Calculated properties

fluorine impurity at the CSL Σ5 (210)[001] symmetric tilt boundary in fcc gold, one solute atom per 0.76 nm²; DFT-r2SCAN (remark: not checked against measurements); free-surface segregation energy from a substitutional site in bulk Au (negative if bound) (solute left where the cleavage finds it): -0.78 eV